PBEsol on HSE06 geometries run on monoclinic HfO2 [P21/c], Lu on Hf's site next to Ti on Hf's site, charge 0, spin 1/2, about C1 symmetry, nucleus: Lu with 7 O at 2.14 to 2.33 Å, part of the defect, 3.91 Å from the atom with the most spin (remark: the isotropic part lacks core polarization) finished: isotropic ¹⁷⁵Lu hyperfine coupling a = -3.21 MHz, axial ¹⁷⁵Lu hyperfine coupling b (A∥ = a + 2b) = -0.01 MHz